Calculations on atomic H adsorbed on Mo(110) precovered with 2.3 C6H6 per nm² (1.75 nm² cell) with RPBE//rev-vdW-DF2 (remark: the same calculation in rev-vdW-DF2 missed its lab check on clean surfaces) yield a formation energy (against H2(g)) of -0.51 eV.
With RPBE at r2SCAN's lattice, we obtain for B at the Hf position in monoclinic HfO2 (charge -1, C1 symmetry, local vibrational mode: the 3rd highest of 3, mostly of atoms other than the defect's B) (remark: its lab check passed, but had no case like this) a harmonic wavenumber of 955 cm-1.
With transition-state theory on rev-vdW-DF2//r2SCAN+rVV10, we obtain for the reaction O-H* + Mo(NtBu)2(NMe2)2 → O-Mo(NtBu)2(NMe2)* + HNMe2 (Mo(NtBu)2(NMe2)2 = bis(tert-butylimido)bis(dimethylamido)molybdenum) on hydroxylated monoclinic ZrO2 (-111) surface with a bridging OH density of 4.5 nm⁻² (1.33 nm² cell, gas at 10 Pa) (remark: this method missed its lab check on sticking probabilities; a lower path may exist) a log10 of the reaction probability per collision (250 °C) of -1.9.
With ωB97X-D3(BJ), we obtain for gaseous MoCl(CO)⁺ (quintet, cation of: carbonylchloromolybdenum) a Hirshfeld charge on the Mo atom of 0.86 e, a Hirshfeld charge on the Cl atom of -0.09 e, a Hirshfeld charge on the carbonyl ligand of 0.23 e, a Hirshfeld spin population on the Mo atom of 3.58, a Hirshfeld spin population on the Cl atom of 0.22 and a Hirshfeld spin population on the carbonyl ligand of 0.21.
Calculations on the reaction O2* → 2 O* on Rh(111) precovered with 1.3 acac per nm² (1.57 nm² cell, acac: acetylacetonate) with r2SCAN+rVV10//rev-vdW-DF2 (remark: the same calculation in rev-vdW-DF2 missed its lab check on clean surfaces' barriers; the slab's lower magnetic state isn't used) yield an activation barrier from the adsorbed reactant of 0.12 eV and a reverse activation barrier from the separately adsorbed products of 2.95 eV.
Calculations on the aqueous cleavage of the Si-O bond of SiF3-OSiH3 (a cluster model of SiO2) by water (helped by H2SO4) (3 further explicit waters, etchant at 1 mol/L, its parts already together, associative path) with ωB97M-V/SMD//B3LYP-D4 (remark: this method missed its lab check) yield a gas-phase electronic part of the Gibbs energy barrier at 25 °C of 2.6 kJ/mol, a continuum solvation part of the Gibbs energy barrier at 25 °C of -13.3 kJ/mol, a zero-point part of the Gibbs energy barrier at 25 °C of -0.5 kJ/mol, a thermal enthalpy part of the Gibbs energy barrier at 25 °C of -2.5 kJ/mol and an entropic (-TΔS) part of the Gibbs energy barrier at 25 °C of 59.5 kJ/mol.
With r2SCAN with HSE06 band edges, we obtain for an interstitial W atom in fluorite CeO2 (remark: a lower state may be missing; spin-orbit coupling matters here, and is left out; less sure for a partly filled d or f shell; r2SCAN misplaces the host's 4f levels; a charge may not be stable; the host's gap may be too narrow) a transition level above valence band (+3/+2) of 1.91 eV and a transition level below conduction band (+3/+2) of 1.72 eV.
Calculations on the reaction Mo(NtBu)2(NMe2)2 → Mo(NtBu)2(NMe2)* + NMe2* (Mo(NtBu)2(NMe2)2 = bis(tert-butylimido)bis(dimethylamido)molybdenum) at a full inhibitor layer of acetylacetone (enol) (bound by Hacac → C5H7O2* + ½ H2; 2.7 per nm²), less one molecule per cell, on clean W(110) surface (1.48 nm² cell) with r2SCAN+rVV10 (remark: its electronic state is in doubt) yield a reacting Mo-N distance at the transition state of 3.22 Å and a reacting N-W distance at the transition state of 2.17 Å.
With HSE06-D3(BJ)//r2SCAN+rVV10 with a ωB97M-V cluster correction, we obtain for the etch step (*Ge)(*GeH)(*Si)Si(OH) + H2O(g) + H2O(g) → (*Ge)(*GeH)Si(OH)2 + *SiH + H2O(g) (H2O breaking the Si-Si back bond, with a second H2O as the proton's relay) on dimerized Si0.5Ge0.5(100)-(2×1) with all dimer atoms singly capped by hydrogen (at the Si that starts bonded to O at 1.66, Si at 2.36, Ge at 2.41 and Ge at 2.47 Å, whose 2.36 Å bond breaks, 1.22 nm² cell) (remark: r2SCAN+rVV10 missed its lab check on barriers; one random arrangement of the alloy) an activation barrier (from the adsorbed state) of 1.68 eV, a transition-state energy (relative to the separated reactants) of 0.80 eV and a reverse barrier (from the adsorbed products) of 1.73 eV.
With r²SCAN, we obtain for In on C's site in C (Fd-3m) (charge -1) (remark: such values missed their lab check) an initial-state C 1s binding-energy shift from the perfect crystal (mean over 4 atoms 1.9 Å from the defect's centre) of -2.92 eV, an initial-state C 1s binding-energy shift from the perfect crystal (mean over 11 atoms 2.6 Å from the defect's centre) of -0.78 eV and an initial-state C 1s binding-energy shift from the perfect crystal (mean over 3 atoms 3.9 Å from the defect's centre) of -0.78 eV.
With r2SCAN+rVV10, we obtain for the reaction aniline → NHPh* + H* (dissociative adsorption) on bare Ru(0001) (1.01 nm² cell) a H-N distance at the transition state (a bond that the reaction breaks) of 1.45 Å and a lower bound on the transition state's imaginary frequency of 1335 cm-1.
With ωB97X-D3(BJ), we obtain for the transition state of the gas-phase reaction Ru(C2H5)Cp(CO)2 + SiH(OSiH3)3 → RuHCp(CO)2 + Si(OSiH3)3(CH2CH3) (singlet path; second reactant: a molecular model of a hydride; surface modeled: silica) a magnitude of the imaginary frequency of 87 cm-1, a Ru-Si distance (additional bond between the two reactants) of 2.46 Å, a Ru-Si Mayer bond order (additional bond between the two reactants) of 0.60 and a total Hirshfeld charge on the first reactant's atoms of 0.13 e.
With rev-vdW-DF2//r2SCAN+rVV10, we obtain for the reaction Mg(tfac)2* + 2 H* (on O) → Mg vacancy holding 2 H + Mg(tfac)2(g) (tfac = trifluoroacetylacetonate) at a top Mg atom (originally bonded to 5 O) on clean MgO(100) (1.41 nm² cell) (remark: not checked against measurements; a state may be metastable; crowded by its periodic images) a desorption energy of the etch product of 2.33 eV.
Calculations on an interstitial H atom next to the O self-interstitial in GaInO4Zn (P2/m) (with its cations ordered, net spin 1 μB at charge +2 and 0 μB at charge +1, in a metastable form at charge +1) with HSE (remark: the pair isn't bound at some charges) yield a mass-weighted displacement ΔQ between the charge states (+2/+1) of 4.23 amu^½ Å and a largest displacement of an atom between the charge states (+2/+1) of 1.18 Å.
Calculations on Ga on Si's site next to Pt on Si's site in diamond cubic Si (Fd-3m) (net spin 0 μB at charge +1 and 1 μB at charge 0) with DD-r2SCAN yield a mass-weighted displacement ΔQ between the charge states (+1/0) of 2.42 amu^½ Å and a largest displacement of an atom between the charge states (+1/0) of 0.13 Å.
With harmonic transition-state theory on RPBE//rev-vdW-DF2, we obtain for *CH3O → *HCHO + *H on C54-TiSi2(111) (Si-terminated) a log10 of the forward rate constant in s⁻¹ (200 °C) of 0.1, a log10 of the forward rate constant in s⁻¹ (300 °C) of 2.3, a log10 of the forward rate constant in s⁻¹ (400 °C) of 3.8 and a log10 of the backward rate constant in s⁻¹ (300 °C, per site at unit coverages) of 7.1.
Calculations on the gas-phase dissociative ionization e⁻ + IrCl(CO)3 → Ir(CO)3 + Cl⁺ + 2 e⁻ with CCSD(T)//ωB97X-D3(BJ) (remark: not checked against measurements) yield a thermochemical threshold energy at 0 K of 16.91 eV.
Calculations on Mn at the Rh(111)/α-quartz SiO2(0001) coincidence interface with O-terminated SiO2 (one solute atom per 0.81 nm², matched at 13:4 surface cells, rotated by 13.9°, SiO2 strained by -1.5% and -1.5%) with r²SCAN (remark: this method missed its lab check; an idealized interface, with no sites tried inside the SiO2; the host has moments that may be an artifact; the fracture surfaces are metastable; the bare oxygen-rich face may have a lower form) yield a Rice-Wang change in the work of separation per solute atom (negative if embrittling) (solute on the Rh fracture surface) of 0.20 eV and a change in the work of separation per area (solute on the Rh fracture surface) of 0.04 J/m².
With HSE06 ΔSCF, we obtain for a Si atom (bonded to 3 O at 1.62 to 1.65 Å and 1 Ge at 2.42 Å; 0.2 Å into the amorphous SiO2 from the interface) in a stack of SiO2 on fully relaxed (001) Si0.5Ge0.5 (remark: atoms' shifts narrowly missed their lab check; one small model of the interface; the alloy is an ordered stand-in; the frozen core made Si's shifts 12% too large in test molecules; includes this model's interface dipole) a core-level Si 2p binding-energy shift (relative to the mean line inside the Si0.5Ge0.5) of 2.68 eV.
Calculations on benzotriazole adsorbed on amorphous Al2O3 with 7.2 OH per nm² (coverage 0.90 per nm², intact) with r2SCAN+rVV10 (remark: one small patch, and a learned potential made the glass; the surface is metastable, as it has a lower form) yield a shortest bond from adsorbate N to surface Al of 2.11 Å, a shortest hydrogen bond (N-H···O, from the adsorbate's H to the acceptor) of 1.54 Å, a largest change in N-H bond length on adsorption of 0.079 Å and a largest change in N-N bond length on adsorption of -0.042 Å.
Calculations on the gas-phase ion-pair formation e⁻ + V(OH)3 → V(OH)2⁺ + OH⁻ + e⁻ with CCSD(T)//ωB97X-D3(BJ) (remark: not checked against measurements) yield a thermochemical threshold energy at 0 K of 9.86 eV.
Calculations on the F–K pair (neutral atoms, isolated) (lowest electronic state found, relative to the separate atoms) with scalar-relativistic CCSD(T) (remark: not checked against measurements) yield an interaction energy (1.5 Å apart) of 0.696 eV, an interaction energy (1.6 Å apart) of -1.483 eV and an interaction energy (1.8 Å apart) of -3.918 eV.
Calculations on an O atom (bonded to 3 Al at 1.81 to 1.86 Å; 5.1 Å into the amorphous Al2O3 from the electrode's outer plane) in a stack of amorphous Al2O3 capacitor with TaN(001) electrodes and 4.8 excess O atoms per nm² with PBEsol ΔSCF on r2SCAN geometries (remark: atoms' shifts narrowly missed their lab check; one small model of the interface; the stack has a lower, rebuilt form; the oxide's binding energies are probably too high) yield a core-level O 1s binding energy (from the Fermi level, calibrated to one measured line) of 532.23 eV.
With transition-state theory on rev-vdW-DF2//r2SCAN+rVV10, we obtain for HfCl4 adsorbed on a full inhibitor layer of butanal (bound by butanal → C4H7O* + ½ H2; 6.1 per nm²), less one molecule per cell, on clean Co(0001) surface (1.47 nm² cell, gas at 10 Pa) (remark: not checked against measurements; the reference layer relaxed to a lower form; with estimated vibrations) a log10 of the equilibrium fractional coverage by the intact molecule, ignoring reactions (250 °C) of -11.9.